With r2SCAN+rVV10, we obtain for Ge-site Mn (Mn(Ge)) (site 2 of 2) in trigonal Ge₃N₄ in P31c, #159 (1 in 12) (remark: doubtful: it includes the strain energy of another functional's geometry) a substitution energy of 1.00 eV.
With r2SCAN meta-GGA, we obtain for Rh-site Ir (Ir(Rh)) (site 3 of 3) in tetragonal Y₄Rh₃Pd in P4/mmm, #123 (1 in 12) a substitution energy of -0.13 eV.